Computed values

Crystal & Space group & Functional & Result \\
\hline
rhombohedral yttrium vanadium oxide (Y3VO6) & R-3, #148 & r2SCAN+U & calculated density 5.05 g/cm^3; signed distance to the hull of all other phases (positive above) 22 meV atom⁻¹ \\
Nd2NiO4 & I4/mmm & r2SCAN+U & rigidity modulus 83 GPa; Young's modulus (Y) 214 GPa \\
tetragonal Fe-Pd compound Fe7Pd3 & P4/mmm, #123 & r²SCAN & atomic volume 13.2 Å³/atom \\
triclinic GdBiV5O18P & P1, #1 & HSE06 & calculated energy band gap 4.10 eV \\